Computed values

Calculations on Sr3Zn3Ga in No. 2 with HSE06 yield a calculated bandgap energy of 0.0 eV.
With HSE06, we obtain for RuOsTe4(1 1 0) surface in No. 10 (6.4 Å slab) a calculated bandgap energy of 0.0 eV.